Simulation summary

Formula; Space group; System; Functional; Remark; Result
CdMg3Te4; P-43m, cubic; barium at the cadmium position (Ba_Cd), an ordered alloy; r2SCAN+rVV10; this charge state isn't settled; "distance from the Ba atom to its nearest neighbour, Te (charge +1) 3.27 Å; displacement of the Ba atom from the lattice site (charge +1) 0.48 Å"
zinc blende AsGa; F-43m, cubic; complex of copper at the gallium position and silicon at the arsenic position (Cu_Ga–Si_As), in its lowest form at each charge; DD-r2SCAN; the pair may not be bound; "relaxation volume (charge -3, Fermi level at the valence band top) -1.7 Å³; relaxation volume (charge -3, Fermi level at the conduction band bottom) -56.4 Å³; slope of the formation energy with tensile biaxial strain in the (001) plane (charge -3, Fermi level at the valence band top) 9 meV/%; slope of the formation energy with tensile strain under uniaxial stress along [110] (charge -3, Fermi level at the valence band top, minimum over orientations) 4 meV/%; slope of the formation energy with tensile strain under uniaxial stress along [110] (charge -3, Fermi level at the valence band top, maximum over orientations) 5 meV/%"
N adsorbed on the Mo(110) surface with 2.3 preadsorbed EtCp ligands per nm²; -; 1.75 nm² cell; rev-vdW-DF2; "this method missed its lab check on clean surfaces; the clean surface's cell may differ in width"; change in adsorption energy from the clean surface (positive if weaker) 0.03 eV
Ag; Fm-3m; La migration by the vacancy mechanism, on Ag's site, paired with a vacancy of Ag; PBEsol on r2SCAN geometries; not checked against measurements; "migration barrier (in all three dimensions) 0.66 eV; top of the highest hop in which the guest moves (above the lowest guest-vacancy pair) 0.12 eV; solute-vacancy binding energy (positive if they attract) 0.36 eV"
non-crystalline In–Ga–Zn oxide with [In]:[Ga]:[Zn] = 2:1:2; -; "Zn atom (bonded to 4 O; 3.54 Å from the defect) at interstitial H (charge +1; as a hydroxyl; nearest metals Zn at 2.5 Å, Zn at 2.6 Å, In at 2.8 Å, In at 2.8 Å and In at 3.2 Å)"; r2SCAN; "such values missed their lab check; a learned potential made the glass; includes a lasting rearrangement of the glass"; "quadrupole coupling C_Q of ⁶⁷Zn 21.4 MHz; field-gradient asymmetry η 0.45"
low-cristobalite SiO2(101) (single-silanol coverage: 4.9 nm⁻²); -; band of the torsion of OH bonded to Zr (one mode per cell) at the reacting site after the step Zr-O-H* + Hf(NMe2)4 → Zr-O-Hf(NMe2)3* + HNMe2 (earlier: ZrCl4 binds at O-H and loses Cl as HCl, then H2O replaces the grafted group's Cl with OH, releasing HCl (three times)), 1.6 nm² cell; r2SCAN+rVV10; "such values missed their lab check in r2SCAN+rVV10; the product may have lower forms; less sure, as it couples to atoms that were held"; harmonic wavenumber 354 cm-1
hexagonal La2O3; P-3m1, trigonal; copper at the lanthanum position (Cu_La), net spin 0 μB at charge 0 and 1 μB at charge -1; HSE06; it has rearranged away from the named sites; "transition level above valence band (0/-1) 1.51 eV; transition level below conduction band (0/-1) 3.72 eV"
*SiBr3N(CH3)2 → *N(CH3)2 + *SiBr3 on the Si-terminated (110) facet of Mo5Si3; -; -; harmonic transition-state theory on RPBE//rev-vdW-DF2; "only an estimate, as no saddle converged; further bonds break past the saddle; the reactant is unbound in this method, so this means little"; "log10 of the forward rate constant in s⁻¹ (200 °C) 8.6; log10 of the forward rate constant in s⁻¹ (300 °C) 9.2; log10 of the forward rate constant in s⁻¹ (400 °C) 9.7"
gas-phase dissociative ionization e⁻ + Se(NHMe)(NEtMe) → Se(NEtMe) + NHMe⁺ (rearranged) + 2 e⁻; -; -; ωB97M-V//ωB97X-D3(BJ); not checked against measurements; thermochemical threshold energy at 0 K 7.94 eV
AlN in the flat-layer P6_3/mmc-type hexagonal structure (planarity imposed), with Li on 12.5% and Ta on 12.5% of cation sites; -; stress-free, one quasi-random Al36Li6Ta6N48 cell; r2SCAN+rVV10; -; "effective coordination number of Al 4.3; mean bond length of Al 1.935 Å; effective coordination number of Ta 4.5; mean bond length of Ta 1.986 Å; effective coordination number of Li 4.7; mean bond length of Li 2.090 Å"
CMo; P-6m2, hexagonal; Au dissolved, rich limits set by the pure elements or spontaneous vacancies, ignoring other compounds; r2SCAN; this method missed its lab check; "equilibrium activation energy of diffusion by Mo vacancies, from its most stable site (Mo-rich) 8.48 eV; equilibrium activation energy of diffusion by Mo vacancies, from its most stable site (C-rich) 8.05 eV"
amorphous In-Ga oxide (In:Ga = 1:1); -; "O atom (bonded to 2 In and 1 Ga; 3.06 Å from the defect) at an O vacancy with one H 3.7 Å away (charge -1; as H on metal; the missing O was bonded to 1 In and 2 Ga; the metals nearest to the vacant site are In at 1.5 Å, In at 2.0 Å, In at 2.4 Å, In at 3.3 Å and Ga at 3.3 Å)"; r2SCAN; "not checked against measurements; a learned potential made the glass; it may ionize in a larger cell; metals trap two of the electrons, and in HSE06 such forms are almost never as stable as charge +1; without the cell's charged background, about 0.2 eV higher per unit of positive charge; with the core hole its sign may differ"; "initial-state O 1s binding-energy shift (relative to its element's mean in the defect-free film) -0.25 eV; initial-state O 1s binding-energy shift (relative to the same atom without the defect) -0.12 eV"
monoclinic (P21/c) HfO2 with Mg on 6.25% of the cation sites and Nb on 12.5% of the cation sites; -; stress-free, one quasi-random Hf26Nb4Mg2O64 cell; r2SCAN+rVV10; not checked against measurements; energy relative to the polar Pca21 phase -57.7 meV per formula unit
amorphous In-Ga-Zn oxide (In:Ga:Zn = 3:1:2); -; "O atom (bonded to 2 In, 1 Ga and 1 Zn; 3.91 Å from the defect) at interstitial H (charge +1; as a hydroxyl; nearest metals Zn at 2.4 Å, Zn at 2.5 Å, Zn at 2.7 Å, Zn at 2.8 Å and Ga at 3.1 Å)"; r2SCAN; "such values missed their lab check; a learned potential made the glass; the sign means little, as η is near 1"; "quadrupole coupling C_Q of ¹⁷O -3.15 MHz; field-gradient asymmetry η 0.96"
MFM capacitor at V = 0 (film: Pca21 Hf0.5Zr0.5O2 (001), both electrodes: TiN (111) with Ti termination); -; 8 cation planes thick, ordered alloy, rock-salt TiN strained to fit the film, abrupt single-domain model, polarization counted from cubic fluorite, with 1/2 O removed and 1/2 F added for each outermost cation at its top interface, polarized toward the top interface, at the interface that the polarization points away from; r2SCAN+rVV10; not checked against measurements; "areal density of contacts from the film's O to the electrode's Ti 22.7 per nm²; shortest length of contacts from the film's O to the electrode's Ti 2.08 Å; mean length of contacts from the film's O to the electrode's Ti 2.16 Å; areal density of contacts from the film's Zr to the electrode's Ti 13.9 per nm²; shortest length of contacts from the film's Zr to the electrode's Ti 2.91 Å; mean length of contacts from the film's Zr to the electrode's Ti 3.47 Å"
NH2/NH-terminated β-Si3N4(0001) with 6.0 NH2 nm⁻² and 6.0 NH nm⁻²; -; "V atom (in C6H14O3V; bonded to 3 O, and to N of the surface) of the adsorbed product of the step N-H* + VO(OiPr)3 → N-VO(OiPr)2* + iPrOH, coverage 0.67 per nm²"; HSE06 ΔSCF on r2SCAN+rVV10 geometries; "its lab check passed, but had no case like this; its calibration, in a metal, may not carry over; the product may have lower forms; less sure, as electrons probably drifted into a level that the hole pulls down; less sure for a transition metal in a compound"; core-level V 2p3/2 binding energy (from the vacuum level of the adsorbate-free surface, calibrated to one measured line) 520.59 eV